BeF2 in P42/nmc by r2SCAN0 → formation energy from the elements -3.5 eV/atom [measured: BeF2 (phase not stated): formation enthalpy = -1027 kJ/mol (298 K)]
NiZrN2 in P4/mmm by r²SCAN → formation energy from the elements -0.9 eV/atom
TlNi2Te2 in I4/mmm by r²SCAN → formation energy from the elements -0.2 eV/atom
Au2MoS4 in Pm by r2SCAN+rVV10 → formation energy from the elements -0.4 eV/atom
ScVN2 in Fd-3m by PBEsol → formation energy from the elements -1.6 eV/atom
Sr4CaSi2 in C2/m by r²SCAN → formation energy from the elements -0.4 eV/atom
NiGaTe2 in R-3m by r2SCAN+rVV10 → formation energy from the elements -0.3 eV/atom
Mg2TiCN4 in Cm by r2SCAN+rVV10 → formation energy from the elements -0.9 eV/atom
Ga5RuO4 in C2/m by r²SCAN → formation energy from the elements -1.5 eV/atom
Cu4ZnO3 in C2 by r²SCAN → formation energy from the elements -0.7 eV/atom
SrOs2O6 in P-31m by r²SCAN → formation energy from the elements -1.7 eV/atom
Cr3SnC in Pm-3m by r²SCAN → formation energy from the elements 0.1 eV/atom
CoWO3(BO3) in P-1 by r2SCAN+U → formation energy from the elements -1.9 eV/atom
Sc6O5 in Cmmm by r²SCAN → formation energy from the elements -2.9 eV/atom
La2CoN3 in Immm by r²SCAN → formation energy from the elements -1.1 eV/atom
SrNiIrO6 in P-31c by r2SCAN+U → formation energy from the elements -1.4 eV/atom
Ra2BaWO6 in Fm-3m by r²SCAN → formation energy from the elements -2.8 eV/atom
MgMnNi2 in Fm-3m by r²SCAN → formation energy from the elements -0.2 eV/atom
Lu4FeSbO10 in Pm by r2SCAN+U → formation energy from the elements -3.1 eV/atom
Ge4Te in Cmcm by r2SCAN+rVV10 → formation energy from the elements 0.0 eV/atom
Fe2Rh in P-3m1 by r²SCAN → formation energy from the elements -0.2 eV/atom
ordered Zr0.5Ti0.5O2 in P-1 by r2SCAN+U → formation energy from the elements -3.5 eV/atom [measured: Zr0.5Ti0.5O2 (Pbcn): formation enthalpy = -3.4964 eV/atom (298 K)]
LaYFe2Rh2GeSi3 in P4mm by PBEsol → formation energy from the elements -0.9 eV/atom
MgFeAg2 in P4/nmm by r²SCAN → formation energy from the elements 0.0 eV/atom
PtTiSF6 in Pmmn by r2SCAN+U+rVV10 → formation energy from the elements -2.2 eV/atom
SrMo2SnAs6 in P-1 by r²SCAN → formation energy from the elements -0.4 eV/atom
Zn5Co2O8 in R3m by r2SCAN+U → formation energy from the elements -1.5 eV/atom
V4C3N in R-3m by r²SCAN → formation energy from the elements -0.7 eV/atom
TiSeF8 in P21 by r2SCAN+rVV10 → formation energy from the elements -2.7 eV/atom
K3TmSb2 in Ibam by r²SCAN → formation energy from the elements -0.8 eV/atom
Ge2S3F2 in R3c by r2SCAN+rVV10 → formation energy from the elements -1.1 eV/atom
ordered ZnZr0.5Ti0.5Te3 in Pm, spin-unpolarized by r2SCAN+rVV10 → formation energy from the elements -0.7 eV/atom